Computed values

At the isotropic Eliashberg theory in PBEsol level, La₂ScMg in Fm3̄m shows an isotropic Eliashberg Tc of 2.6 K.
At the isotropic Eliashberg theory in PBEsol level, LiPt2Ga in I4/mmm shows an isotropic Eliashberg Tc of 0.0 K.
At the isotropic Eliashberg theory in PBEsol level, TiMo2C2 in P-3m1 shows an isotropic Eliashberg Tc of 0.4 K.
According to isotropic Eliashberg theory in PBEsol, Mg2Ir3Ge in P-3m1 has an isotropic Eliashberg Tc of 0.0 K.
According to isotropic Eliashberg theory in r²SCAN, Li2MgPb in Fm-3m has an isotropic Eliashberg Tc of 0.3 K.
According to isotropic Eliashberg theory in PBEsol, Ra₃Au in Immm has an isotropic Eliashberg Tc of 0.0 K.
According to isotropic Eliashberg theory in PBEsol, LiIrAl₂ in Fm3̄m has an isotropic Eliashberg Tc of 0.6 K.
At the isotropic Eliashberg theory in PBEsol level, LuYHg₂ in Fm3̄m shows an isotropic Eliashberg Tc of 0.6 K.
According to isotropic Eliashberg theory in PBEsol, Zr4RhCu in P4/nbm has an isotropic Eliashberg Tc of 1.5 K.
According to isotropic Eliashberg theory in PBEsol, SrPt₂B₂C in I4/mmm has an isotropic Eliashberg Tc of 0.0 K.
At the isotropic Eliashberg theory in PBEsol level, Ra₃Mg₂Hg in P3̄m1 shows an isotropic Eliashberg Tc of 0.0 K.
At the isotropic Eliashberg theory in PBEsol level, Zr₂ZnN in Cmcm shows an isotropic Eliashberg Tc of 3.9 K.
At the isotropic Eliashberg theory in PBEsol level, B2 ScIr in Pm-3m shows an isotropic Eliashberg Tc of 0.0 K.
As measured, Ti0.5Mo0.5 (alloy, β, Im-3m) has a superconducting temperature of 1.8 K (polycrystal, quenched from 1100 °C, magnetic). At the isotropic Eliashberg theory in PBEsol level, TiMo in Pm3̄m shows an isotropic Eliashberg Tc of 21.1 K.
According to isotropic Eliashberg theory in PBEsol, La₃PbH in Pm3̄m has an isotropic Eliashberg Tc of 11.6 K.
At the isotropic Eliashberg theory in PBEsol level, Nb2Be2Al in Fdd2 shows an isotropic Eliashberg Tc of 0.6 K.